{"formula": "Ga3Al2Sb5 (11-20) surface", "sg": "R3m, no. 160", "case": "d_slab = 6.6 Å", "xc": "DFT (LDA)", "electron affinity [eV]": 4.80}
{"formula": "In4AlAs5 (010) surface", "sg": "Cm, no. 8", "case": "d_slab = 8.6 Å", "xc": "PET-OMat-S (machine-learned potential)", "surface energy [J/m2]": 0.48}